At the LAK on r2SCAN+rVV10 geometries level, HfS2 (P-3m1) with Nb on 4.17% of the Hf sites (6.2×10²⁰ cm⁻³) (bulk layered crystal, periodic array of neutral dopants, at the undoped r2SCAN+rVV10 lattice, site symmetry 2/m, no spin-orbit coupling) (remark: not checked against measurements; another form is close in energy, and other methods may prefer it) shows a computed average energy of the second-lowest majority-spin Nb d gap state above the VB edge of 1.43 eV, a computed bottom of the second-lowest majority-spin Nb d level in the gap (above the valence band edge) of 1.31 eV, a computed top of the second-lowest majority-spin Nb d level in the gap (above the valence band edge) of 1.50 eV, an occupancy of the second-lowest-lying majority-spin Nb d gap state of 0.0 % and a share on Nb of the second-lowest majority-spin Nb d level in the gap of 57 %.